Relaxed structures from a DFT study of W on Hf's site near the interface of amorphous HfO2 on monolayer WSe2

They can include metastable forms and reference structures, such as a clean host or a free molecule. Learned potentials proposed many of the starting structures, and made any amorphous part.

A periodic cell (H8Hf49O104Se32W17), relaxed in r2SCAN+rVV10:
210
Lattice="13.1978 0 0 0 11.4296 0 0 0 20.1295" pbc="T T T"
Se 8.684 0.63 1.532
Se 6.995 3.485 1.52
Se 10.348 3.484 1.534
Se 5.304 6.355 1.55
Se 8.666 6.378 1.517
Se 7.02 9.237 1.548
Se 2.036 0.622 1.621
Se 11.98 0.638 1.588
Se 5.332 0.655 1.591
Se 0.407 3.487 1.581
Se 3.666 3.459 1.598
Se 11.981 6.348 1.564
Se 2.038 6.361 1.598
Se 0.408 9.211 1.593
Se 10.335 9.222 1.56
Se 3.663 9.252 1.613
W 8.676 2.546 3.178
W 11.955 2.541 3.248
W 5.357 2.564 3.236
W 3.678 5.383 3.233
W 7.008 5.405 3.166
W 10.314 5.396 3.192
W 11.957 8.247 3.242
W 5.348 8.283 3.201
W 8.668 8.275 3.202
W 7.028 11.136 3.213
W 10.317 11.12 3.233
W 2.032 2.526 3.276
W 0.392 5.392 3.251
W 2.048 8.262 3.272
W 0.4 11.104 3.285
W 3.699 11.126 3.287
Se 7.054 3.518 4.833
Se 8.651 6.35 4.832
Se 5.359 6.358 4.822
Se 11.94 0.643 4.931
Se 5.403 0.67 4.917
Se 8.668 0.664 4.879
Se 0.381 3.502 4.931
Se 3.688 3.49 4.91
Se 10.286 3.509 4.875
Se 2.038 6.341 4.911
Se 11.929 6.341 4.907
Se 0.39 9.191 4.943
Se 3.722 9.2 4.928
Se 7.013 9.219 4.868
Se 10.3 9.21 4.899
Se 2.046 0.628 4.96
H 6.055 6.53 6.979
O 5.477 3.473 7.204
H 2.813 5.863 7.312
H 8.624 7.022 7.274
H 0.394 0.316 7.607
O 0.924 2.04 7.737
O 11.033 2.507 7.807
O 6.325 6.149 7.827
O 3.589 6.225 7.764
O 0.229 10.806 7.803
O 8.5 7.711 7.943
O 4.105 1.107 8.046
Hf 6.055 1.786 8.011
O 3.264 9.665 8.268
O 8.027 1.282 8.385
O 0.004 5.089 8.421
Hf 12.74 3.214 8.587
O 1.192 7.823 8.604
Hf 4.999 4.708 8.678
O 11.961 8.618 8.931
Hf 2.407 1.864 9.019
O 3.154 3.783 9.035
O 10.754 6.367 9.027
O 5.914 11.293 9.084
Hf 9.946 1.973 9.297
Hf 3.154 7.563 9.319
Hf 10.033 8.22 9.322
Hf 0.524 9.649 9.312
W 3.897 10.953 9.281
Hf 6.935 7.363 9.44
O 5.116 8.113 9.367
Hf 12.838 6.693 9.546
O 5.869 2.922 9.64
O 8.828 3.711 9.596
O 9.863 11.175 9.693
O 8.119 9.162 9.829
Hf 7.785 11.19 9.853
O 1.983 0.008 9.981
O 0.862 2.916 10.204
O 6.473 5.445 10.176
O 11.696 1.331 10.307
O 11.405 3.675 10.288
O 3.985 5.84 10.269
Hf 10.005 5.153 10.596
O 1.62 6.252 10.627
O 8.851 6.983 10.71
O 2.205 9.078 10.664
Hf 7.326 3.325 10.999
Hf 2.422 4.335 10.962
O 8.377 1.408 11.058
O 3.257 2.175 11.059
O 12.951 10.587 11.081
O 13.132 8.069 11.193
O 10.481 8.967 11.235
O 4.314 10.845 11.268
O 11.642 6.082 11.388
Hf 11.055 11.128 11.392
O 6.472 7.795 11.615
O 7.075 10.466 11.669
Hf 12.655 2.654 11.794
Hf 5.236 6.052 11.874
Hf 1.609 10.981 11.958
O 8.897 4.322 12.107
Hf 8.436 8.712 12.065
Hf 1.705 7.723 12.155
O 6.287 1.916 12.263
O 3.852 7.796 12.258
Hf 4.379 1.32 12.417
O 0.902 4.227 12.366
O 3.774 4.644 12.427
O 6.372 4.447 12.492
Hf 5.295 9.373 12.506
O 0.753 1.274 12.711
Hf 11.684 7.663 12.665
O 11.253 1.255 12.767
O 9.369 10.673 12.883
Hf 7.625 0.519 13.099
O 11.79 3.712 13.329
O 1.375 9.443 13.253
O 2.953 0.173 13.36
O 9.724 8.052 13.52
O 0.41 7.07 13.59
O 5.592 11.294 13.565
O 7.138 8.964 13.707
O 11.9 9.501 13.736
O 8.546 2.244 13.783
Hf 7.841 4.22 13.915
O 3.689 2.477 14.01
O 5.195 6.314 14.038
Hf 0.032 5.04 14.111
O 7.966 6.224 14.076
O 11.415 6.19 14.141
Hf 10.524 2.412 14.253
Hf 4.238 4.384 14.44
Hf 1.882 1.546 14.5
O 4.753 8.993 14.54
O 2.638 5.651 14.58
Hf 10.203 10.034 14.811
O 0.704 3.146 14.856
Hf 6.611 7.534 15.044
O 6.209 3.9 15.052
O 9.6 4.266 15.134
Hf 0.304 9.39 15.134
O 7.677 11.35 15.082
Hf 9.733 6.495 15.152
O 10.202 0.664 15.306
Hf 3.469 7.314 15.292
Hf 5.593 10.727 15.508
O 1.194 11.25 15.465
O 2.063 8.626 15.84
O 10.165 8.341 15.955
O 11.497 2.603 16.105
O 13.125 5.196 16.146
O 11.896 10.315 16.082
O 7.923 6.867 16.417
O 5.178 7.118 16.399
O 2.278 2.084 16.503
O 4.195 3.999 16.543
O 6.042 1.14 16.592
O 6.632 9.352 16.556
O 8.11 2.87 16.835
O 12.903 8.019 16.821
O 3.99 11.069 16.782
Hf 8.279 0.787 16.896
Hf 0.23 3.238 16.91
Hf 6.175 3.394 17.043
O 10.161 5.844 17.104
O 2.938 6.581 17.101
O 9.563 10.599 17.138
Hf 11.379 0.6 17.15
Hf 10.076 3.731 17.259
Hf 1.923 0.15 17.427
O 0.066 1.202 17.618
Hf 10.768 8.93 17.812
Hf 12.362 6.141 17.894
Hf 1.686 8.016 17.876
O 9.931 1.696 17.988
O 6.443 5.137 18.021
Hf 3.204 3.12 18.106
O 11.883 4.116 18.166
Hf 4.739 6.473 18.225
Hf 8.162 6.428 18.295
O 1.367 9.96 18.346
Hf 5.074 0.497 18.383
O 1.41 3.786 18.381
O 7.285 0.062 18.499
Hf 7.07 9.433 18.505
O 5.229 2.57 18.639
O 8.855 8.374 18.596
O 11.672 10.581 18.738
O 3.113 1.123 18.793
O 8.979 4.563 18.92
O 0.781 6.618 18.893
O 11.267 7.427 18.93
O 6.453 7.5 18.885
O 3.609 8.085 18.941
H 12.606 10.467 18.992
O 5.255 10.087 19.138
O 3.633 4.972 19.158
H 4.12 8.918 19.153
H 2.713 5.29 19.26
H 8.442 3.977 19.471

A periodic cell (H8Hf49O104Se32W17), relaxed in r2SCAN+rVV10:
210
Lattice="13.1978 0 0 0 11.4296 0 0 0 20.1295" pbc="T T T"
Se 6.985 3.506 1.544
Se 8.656 6.398 1.535
Se 2.033 0.643 1.634
Se 5.326 0.679 1.594
Se 8.668 0.654 1.559
Se 11.967 0.66 1.597
Se 0.399 3.509 1.591
Se 3.662 3.481 1.613
Se 10.334 3.505 1.556
Se 2.033 6.381 1.608
Se 5.298 6.377 1.566
Se 11.971 6.368 1.58
Se 0.4 9.231 1.601
Se 10.326 9.244 1.575
Se 3.658 9.276 1.626
Se 7.016 9.264 1.569
W 8.665 2.569 3.205
W 3.672 5.405 3.248
W 7 5.431 3.187
W 10.303 5.418 3.212
W 5.341 8.306 3.217
W 8.662 8.296 3.22
W 10.31 11.141 3.25
W 7.003 11.165 3.238
W 2.024 2.55 3.286
W 5.345 2.574 3.256
W 11.946 2.564 3.26
W 0.386 5.414 3.261
W 2.038 8.284 3.28
W 11.949 8.269 3.254
W 0.388 11.123 3.292
W 3.707 11.155 3.301
Se 5.349 6.383 4.838
Se 8.658 0.683 4.9
Se 11.933 0.667 4.94
Se 0.373 3.525 4.941
Se 3.677 3.512 4.925
Se 7.038 3.54 4.86
Se 10.28 3.531 4.894
Se 2.029 6.365 4.92
Se 8.642 6.374 4.857
Se 11.923 6.364 4.921
Se 3.716 9.223 4.945
Se 7.003 9.24 4.889
Se 10.294 9.23 4.916
Se 2.038 0.649 4.967
Se 5.388 0.695 4.959
Se 0.383 9.213 4.95
H 5.893 6.572 7.01
O 5.429 3.47 7.273
H 2.788 5.751 7.263
H 8.391 7.037 7.346
H 0.372 0.369 7.531
O 0.116 10.884 7.734
O 0.967 2.138 7.763
O 11.001 2.489 7.821
O 3.522 6.127 7.767
O 6.173 6.261 7.886
Hf 6.017 1.744 8.049
O 8.312 7.739 8.008
O 4.033 0.964 8.284
O 2.855 9.518 8.253
O 7.99 1.329 8.418
O 13.116 5.078 8.5
Hf 12.686 3.205 8.611
O 1.07 7.72 8.585
Hf 5.016 4.711 8.756
O 11.902 8.655 8.896
O 10.637 6.415 8.973
O 5.979 11.256 8.996
Hf 2.39 1.941 9.088
Hf 3.066 7.622 9.143
Hf 0.608 9.67 9.14
O 3.174 3.873 9.201
O 5.003 8.764 9.234
W 4.061 10.631 9.226
Hf 9.919 1.999 9.339
Hf 9.937 8.276 9.293
Hf 12.674 6.745 9.506
Hf 6.69 7.51 9.478
O 8.774 3.712 9.585
O 5.812 2.868 9.686
O 9.852 11.159 9.708
O 2.12 0.015 9.803
O 8.046 9.195 9.847
Hf 7.793 11.226 9.891
O 4.495 6.45 10.083
O 0.805 2.877 10.233
O 6.567 5.346 10.239
O 11.69 1.314 10.318
O 11.301 3.646 10.304
Hf 9.885 5.192 10.549
O 1.934 6.254 10.622
O 8.789 7.038 10.718
O 2.206 9.08 10.664
O 13.022 10.562 10.936
Hf 7.28 3.345 11.018
O 8.396 1.438 11.074
O 3.164 2.175 11.124
Hf 2.294 4.294 11.068
O 13.151 7.95 11.163
O 10.481 8.963 11.207
O 11.537 6.079 11.342
O 4.337 10.77 11.26
Hf 11.113 11.076 11.367
O 6.403 7.869 11.578
O 7.078 10.5 11.702
Hf 12.577 2.608 11.81
Hf 1.671 10.962 11.838
Hf 5.299 6.076 11.917
O 8.83 4.37 12.092
Hf 1.756 7.711 12.136
Hf 8.44 8.733 12.07
O 6.287 1.893 12.27
O 3.784 4.758 12.29
Hf 4.387 1.266 12.362
O 0.802 4.234 12.38
O 3.834 7.835 12.47
O 0.755 1.244 12.643
O 6.299 4.4 12.594
Hf 11.697 7.635 12.639
Hf 5.28 9.382 12.599
O 11.264 1.197 12.791
O 9.38 10.665 12.876
Hf 7.635 0.524 13.124
O 1.349 9.473 13.181
O 2.954 0.152 13.311
O 11.727 3.692 13.331
O 9.745 8.059 13.51
O 0.437 7.029 13.562
O 5.586 11.301 13.61
O 7.148 8.943 13.707
O 11.917 9.501 13.663
O 8.563 2.255 13.777
O 3.693 2.491 13.92
Hf 7.883 4.235 13.936
Hf 13.171 5.029 14.132
O 7.995 6.241 14.096
O 11.414 6.184 14.127
O 5.267 6.331 14.059
Hf 10.523 2.374 14.281
Hf 1.883 1.539 14.438
Hf 4.357 4.341 14.389
O 2.757 5.566 14.574
O 4.805 9.005 14.64
O 0.664 3.108 14.817
Hf 10.247 10.022 14.777
O 6.293 3.895 15.104
Hf 6.651 7.553 15.105
Hf 0.344 9.409 15.067
O 7.69 11.357 15.106
O 9.614 4.255 15.157
Hf 9.751 6.5 15.177
O 10.182 0.639 15.338
Hf 3.519 7.272 15.259
O 1.238 11.244 15.423
Hf 5.633 10.735 15.558
O 2.054 8.563 15.763
O 10.166 8.355 15.949
O 11.932 10.329 16.014
O 11.504 2.582 16.113
O 13.138 5.18 16.146
O 2.292 2.082 16.447
O 5.207 7.098 16.42
O 4.253 3.954 16.489
O 7.959 6.834 16.453
O 6.076 1.137 16.645
O 6.695 9.35 16.595
O 12.883 8.012 16.829
O 4.018 11.072 16.803
Hf 8.318 0.768 16.94
O 8.148 2.846 16.883
Hf 0.248 3.207 16.89
Hf 6.218 3.393 17.088
O 10.221 5.836 17.102
O 2.962 6.574 17.081
Hf 11.402 0.568 17.167
O 9.614 10.596 17.217
Hf 10.104 3.72 17.281
Hf 1.96 0.152 17.393
O 0.096 1.185 17.596
Hf 1.691 8 17.826
Hf 10.806 8.899 17.816
Hf 12.381 6.119 17.913
O 9.978 1.684 18.018
Hf 3.228 3.121 18.056
O 6.453 5.138 18.064
O 11.916 4.09 18.173
Hf 4.744 6.486 18.246
O 1.435 3.78 18.341
Hf 8.168 6.428 18.344
O 1.39 9.951 18.283
Hf 5.091 0.505 18.423
O 7.312 0.061 18.548
O 8.878 8.36 18.615
Hf 7.099 9.438 18.558
O 5.231 2.583 18.663
O 11.773 10.528 18.707
O 3.117 1.139 18.769
O 9.012 4.57 18.936
O 0.816 6.611 18.878
O 6.466 7.503 18.914
O 3.603 8.093 18.927
H 12.721 10.4 18.907
O 11.286 7.401 18.951
O 3.64 4.962 19.131
O 5.266 10.085 19.146
H 2.718 5.276 19.231
H 4.107 8.926 19.15
H 8.499 3.985 19.51

A periodic cell (H8Hf49O104Se32W17), relaxed in r2SCAN+rVV10:
210
Lattice="13.1978 0 0 0 11.4296 0 0 0 20.1295" pbc="T T T"
Se 8.735 0.656 1.54
Se 7.047 3.508 1.541
Se 10.402 3.509 1.55
Se 8.715 6.394 1.532
Se 2.091 0.651 1.628
Se 5.385 0.683 1.603
Se 12.031 0.663 1.588
Se 0.468 3.51 1.596
Se 3.725 3.49 1.617
Se 2.095 6.379 1.614
Se 5.355 6.371 1.571
Se 12.041 6.359 1.59
Se 0.462 9.232 1.594
Se 10.386 9.242 1.566
Se 3.718 9.271 1.621
Se 7.068 9.257 1.56
W 8.732 2.567 3.193
W 7.062 5.427 3.188
W 10.366 5.419 3.21
W 5.399 8.302 3.214
W 8.721 8.295 3.21
W 12.01 8.27 3.248
W 10.369 11.143 3.236
W 7.082 11.16 3.223
W 2.091 2.55 3.292
W 5.412 2.588 3.255
W 12.012 2.564 3.258
W 0.451 5.412 3.27
W 3.732 5.408 3.258
W 2.099 8.286 3.275
W 0.452 11.128 3.284
W 3.75 11.15 3.293
Se 5.415 6.382 4.845
Se 5.454 0.684 4.926
Se 8.725 0.683 4.888
Se 11.994 0.663 4.933
Se 0.439 3.519 4.948
Se 3.748 3.515 4.934
Se 7.111 3.537 4.853
Se 10.345 3.531 4.889
Se 2.087 6.376 4.921
Se 8.705 6.378 4.854
Se 11.984 6.366 4.921
Se 0.442 9.217 4.943
Se 3.772 9.226 4.93
Se 7.066 9.243 4.877
Se 10.353 9.234 4.904
Se 2.093 0.648 4.968
H 5.904 6.742 7.03
O 5.648 3.658 7.305
H 2.758 5.318 7.278
H 8.519 7.12 7.312
H 0.328 0.247 7.62
O 3.877 1.46 7.717
O 3.447 5.884 7.652
O 0.829 1.991 7.83
O 10.865 2.456 7.85
O 0.117 10.739 7.789
Hf 5.776 1.823 8.039
O 6.04 6.492 7.955
O 8.425 7.768 8.024
O 3.557 9.12 8.172
O 7.735 1.018 8.293
O 13.128 4.95 8.433
O 0.956 7.685 8.469
Hf 12.573 3.082 8.686
Hf 5.004 4.77 8.778
O 10.645 6.278 8.939
O 11.862 8.575 8.896
Hf 2.426 1.829 8.972
Hf 2.859 7.369 8.975
Hf 9.618 1.732 9.159
O 3.17 3.819 9.267
O 5.952 9.306 9.261
Hf 0.427 9.585 9.299
Hf 9.996 8.164 9.387
O 5.448 0.221 9.474
Hf 12.678 6.573 9.483
Hf 6.896 7.502 9.536
O 8.79 3.574 9.603
W 4.127 10.164 9.551
O 5.721 2.943 9.723
O 9.679 11.114 9.734
O 2.212 11.29 9.683
Hf 7.434 10.979 9.8
O 8.236 9.111 10.024
O 4.341 6.518 10.066
O 6.503 5.392 10.22
O 11.418 1.453 10.291
O 0.777 2.79 10.279
O 11.54 3.892 10.432
O 2.339 8.964 10.368
Hf 9.92 5.091 10.544
O 1.712 6.178 10.547
O 8.811 6.938 10.752
O 8.152 1.334 10.949
O 12.993 10.766 10.921
Hf 7.228 3.289 11.014
Hf 2.206 4.229 11.045
O 13.174 8.099 11.047
O 3.029 1.892 11.121
O 11.497 6.25 11.302
O 10.521 8.986 11.263
Hf 10.995 11.141 11.357
O 4.055 10.691 11.5
O 6.386 7.829 11.608
O 6.962 10.442 11.726
Hf 12.518 2.688 11.841
Hf 1.717 11.29 11.762
Hf 5.226 6.081 11.876
Hf 1.749 7.786 12.019
O 8.815 4.31 12.069
Hf 8.443 8.735 12.14
O 3.726 4.726 12.238
Hf 4.382 1.279 12.427
O 6.257 1.951 12.368
O 0.768 4.25 12.429
O 3.757 7.792 12.502
O 6.276 4.442 12.574
Hf 11.714 7.716 12.625
Hf 5.217 9.336 12.617
O 0.723 1.349 12.732
O 11.224 1.24 12.783
O 9.329 10.672 12.87
O 1.412 9.63 12.97
Hf 7.592 0.515 13.102
O 2.917 0.273 13.406
O 11.73 3.73 13.415
O 0.478 7.095 13.457
O 9.775 8.102 13.563
O 11.928 9.602 13.575
O 5.551 11.298 13.614
O 8.544 2.24 13.755
O 7.111 8.934 13.75
O 3.704 2.571 13.914
Hf 7.865 4.242 13.903
O 5.234 6.346 14.017
O 8.012 6.248 14.088
O 11.45 6.249 14.132
Hf 13.194 5.097 14.196
Hf 10.495 2.389 14.298
Hf 4.361 4.403 14.4
Hf 1.901 1.676 14.486
O 2.713 5.568 14.578
O 4.716 9.012 14.643
Hf 0.447 9.653 14.815
Hf 10.279 10.011 14.823
O 0.668 3.219 14.907
O 6.293 3.928 15.107
O 9.589 4.251 15.148
Hf 6.625 7.526 15.111
O 7.659 11.347 15.097
Hf 9.768 6.489 15.194
Hf 3.422 7.303 15.23
O 10.167 0.639 15.329
O 1.295 11.349 15.414
Hf 5.61 10.731 15.558
O 1.833 8.519 15.702
O 12.033 10.369 15.914
O 10.223 8.327 15.986
O 11.484 2.574 16.13
O 13.058 5.232 16.242
O 5.129 7.053 16.369
O 2.315 2.114 16.485
O 4.247 3.996 16.505
O 7.948 6.842 16.452
O 6.054 1.128 16.641
O 6.629 9.316 16.592
O 3.999 11.069 16.818
Hf 8.328 0.729 16.919
O 8.138 2.806 16.876
Hf 0.197 3.245 16.951
Hf 11.411 0.53 17.149
Hf 6.213 3.394 17.081
O 10.168 5.792 17.124
O 2.869 6.632 17.058
O 9.678 10.539 17.128
O 12.687 7.95 17.176
Hf 10.067 3.683 17.296
Hf 1.959 0.172 17.42
O 0.096 1.185 17.598
Hf 1.549 7.983 17.839
Hf 10.804 8.801 17.894
O 9.967 1.624 18.01
O 6.442 5.138 18.046
Hf 3.22 3.142 18.076
Hf 12.309 6.073 18.114
O 11.858 4.021 18.244
Hf 4.69 6.494 18.213
Hf 8.161 6.412 18.344
O 1.378 9.953 18.276
Hf 5.083 0.511 18.42
O 1.414 3.77 18.394
O 7.322 0.014 18.515
O 8.809 8.367 18.618
Hf 7.028 9.403 18.561
O 5.224 2.59 18.662
O 11.785 10.474 18.677
O 3.115 1.149 18.79
H 12.743 10.351 18.845
O 8.965 4.53 18.948
O 6.408 7.475 18.903
O 3.541 8.08 18.916
O 0.806 6.574 18.989
O 3.6 4.995 19.132
O 11.061 7.252 19.101
H 2.676 5.307 19.246
H 4.017 8.912 19.166
O 5.23 10.107 19.177
H 8.432 3.956 19.515

A periodic cell (H8Hf49O104Se32W17, charge +1, net moment 1 μB), relaxed in r2SCAN+rVV10:
210
Lattice="13.1978 0 0 0 11.4296 0 0 0 20.1295" pbc="T T T"
Se 8.673 0.663 1.541
Se 6.986 3.514 1.527
Se 10.337 3.512 1.541
Se 8.659 6.407 1.519
Se 2.029 0.653 1.621
Se 5.327 0.685 1.599
Se 11.969 0.668 1.588
Se 0.398 3.518 1.581
Se 3.66 3.488 1.603
Se 2.031 6.39 1.598
Se 5.297 6.386 1.551
Se 11.973 6.378 1.565
Se 0.4 9.242 1.59
Se 3.657 9.284 1.612
Se 7.015 9.271 1.553
Se 10.326 9.254 1.561
W 5.35 2.594 3.244
W 8.666 2.578 3.189
W 11.947 2.571 3.25
W 3.671 5.415 3.234
W 7 5.436 3.168
W 10.307 5.427 3.194
W 5.341 8.315 3.202
W 8.661 8.305 3.204
W 11.948 8.277 3.241
W 7.021 11.167 3.224
W 10.308 11.151 3.237
W 2.022 2.558 3.276
W 0.384 5.423 3.251
W 2.041 8.293 3.268
W 0.391 11.133 3.283
W 3.691 11.156 3.289
Se 7.043 3.555 4.843
Se 5.353 6.392 4.824
Se 8.645 6.381 4.834
Se 5.391 0.7 4.93
Se 8.662 0.694 4.888
Se 11.933 0.672 4.931
Se 0.371 3.534 4.931
Se 3.677 3.524 4.909
Se 10.28 3.542 4.879
Se 2.03 6.373 4.909
Se 11.922 6.372 4.907
Se 0.383 9.22 4.938
Se 3.713 9.229 4.924
Se 7.006 9.246 4.872
Se 10.293 9.239 4.901
Se 2.036 0.659 4.957
H 6.017 6.525 7.002
O 5.431 3.383 7.227
H 2.886 5.887 7.196
H 8.577 7.023 7.27
H 0.396 0.298 7.575
O 0.883 2.071 7.732
O 10.979 2.497 7.812
O 3.61 6.187 7.767
O 0.286 10.788 7.795
O 6.29 6.146 7.853
Hf 6.009 1.711 8.041
O 8.464 7.696 7.958
O 3.377 9.464 8.222
O 4.006 0.978 8.25
O 7.967 1.268 8.411
O 13.18 5.075 8.425
Hf 12.672 3.218 8.581
O 1.184 7.775 8.596
Hf 5.015 4.67 8.685
O 11.942 8.585 8.897
Hf 2.325 1.967 9.035
O 3.143 3.787 9.024
O 10.735 6.343 9.026
O 5.926 11.151 9.022
Hf 9.918 1.965 9.324
Hf 3.123 7.475 9.316
Hf 10.011 8.194 9.315
Hf 0.48 9.59 9.281
W 3.986 10.734 9.265
Hf 12.809 6.665 9.548
Hf 6.922 7.348 9.475
O 5.099 8.134 9.488
O 8.814 3.707 9.605
O 5.851 2.868 9.657
O 9.856 11.16 9.71
O 2.187 0.035 9.849
O 8.115 9.138 9.849
Hf 7.803 11.165 9.873
O 0.836 2.902 10.196
O 6.483 5.411 10.186
O 11.672 1.326 10.317
O 11.389 3.663 10.292
O 4.007 5.79 10.27
Hf 9.992 5.142 10.611
O 1.65 6.266 10.628
O 2.204 9.103 10.612
O 8.848 6.969 10.713
Hf 7.319 3.323 11.012
Hf 2.432 4.338 11.006
O 13.019 10.636 10.999
O 8.377 1.402 11.056
O 3.225 2.209 11.093
O 13.131 8.083 11.165
O 10.494 8.959 11.219
O 4.311 10.783 11.251
O 11.651 6.079 11.373
Hf 11.089 11.109 11.403
O 6.493 7.76 11.657
O 7.068 10.457 11.671
Hf 12.648 2.639 11.809
Hf 5.24 6.037 11.897
Hf 1.688 10.995 11.881
O 8.887 4.316 12.115
Hf 1.704 7.758 12.146
Hf 8.446 8.701 12.08
O 6.293 1.906 12.267
O 3.84 7.791 12.264
Hf 4.386 1.337 12.421
O 0.899 4.234 12.354
O 6.364 4.433 12.508
O 3.767 4.652 12.454
Hf 5.309 9.344 12.535
O 0.785 1.265 12.661
Hf 11.687 7.664 12.658
O 11.278 1.235 12.781
O 9.373 10.665 12.874
Hf 7.63 0.51 13.109
O 1.378 9.496 13.194
O 2.969 0.174 13.332
O 11.792 3.711 13.323
O 9.738 8.032 13.505
O 0.425 7.096 13.579
O 5.588 11.286 13.561
O 7.151 8.962 13.722
O 11.901 9.518 13.69
O 8.549 2.239 13.777
Hf 7.843 4.213 13.937
O 3.708 2.47 14.011
O 5.193 6.308 14.048
Hf 0.044 5.048 14.116
O 7.97 6.218 14.088
O 11.434 6.191 14.133
Hf 10.527 2.414 14.259
Hf 1.884 1.539 14.484
Hf 4.242 4.378 14.472
O 4.761 8.983 14.547
O 2.63 5.634 14.598
O 0.7 3.132 14.83
Hf 10.207 10.048 14.814
O 6.214 3.902 15.07
O 9.61 4.259 15.127
Hf 6.621 7.529 15.069
Hf 0.309 9.404 15.101
O 7.684 11.344 15.082
Hf 9.745 6.489 15.153
O 10.194 0.671 15.305
Hf 3.469 7.301 15.297
O 1.212 11.25 15.442
Hf 5.601 10.728 15.515
O 2.053 8.617 15.808
O 10.173 8.344 15.939
O 11.914 10.333 16.041
O 11.503 2.601 16.1
O 13.138 5.191 16.139
O 7.938 6.859 16.429
O 5.181 7.105 16.407
O 2.28 2.091 16.488
O 6.052 1.135 16.596
O 4.203 3.998 16.555
O 6.635 9.347 16.562
O 8.117 2.87 16.835
O 12.892 8.028 16.815
O 3.996 11.069 16.778
Hf 8.288 0.787 16.9
Hf 0.24 3.229 16.899
Hf 11.386 0.595 17.148
Hf 6.186 3.401 17.066
O 10.186 5.837 17.09
O 2.937 6.588 17.104
O 9.583 10.596 17.12
Hf 10.086 3.729 17.265
Hf 1.933 0.153 17.416
O 0.074 1.198 17.603
Hf 10.776 8.915 17.807
Hf 12.367 6.132 17.893
Hf 1.677 8.023 17.864
O 9.94 1.692 17.987
O 6.445 5.143 18.037
Hf 3.204 3.121 18.113
O 11.895 4.108 18.161
Hf 4.735 6.483 18.241
Hf 8.163 6.434 18.314
O 1.365 9.966 18.328
Hf 5.08 0.5 18.386
O 1.411 3.787 18.372
O 7.299 0.06 18.502
Hf 7.071 9.436 18.518
O 5.233 2.57 18.648
O 8.859 8.38 18.592
O 11.691 10.566 18.716
O 3.115 1.124 18.784
O 8.992 4.57 18.918
O 0.782 6.627 18.888
O 11.26 7.41 18.925
O 6.456 7.503 18.895
O 3.603 8.097 18.935
H 12.626 10.453 18.971
O 5.257 10.094 19.139
O 3.631 4.975 19.158
H 4.109 8.929 19.156
H 2.712 5.294 19.268
H 8.472 3.987 19.489
